Simulation summary

Compound	Space group	Case	Theory	Result
anatase titanium dioxide	I4<sub>1</sub>/amd	uniaxially strained by +1.2% along [001]	Buckingham (force field)	lowest optical phonon at the zone centre (negative if imaginary) 223.3 cm⁻¹
BiVS<sub>4</sub>	P-6m2	uniaxially strained by +1.2% along [1-100]	PBE+D3(BJ)	density of states within about 0.2 eV of the Fermi level 0.725 states/eV per atom; spin polarisation near the Fermi level -19.49 %; largest spin moment on one atom 0.781 μB; energy relative to the unstrained cell 0.721 meV/atom; uniaxial stress, positive in tension 0.978 GPa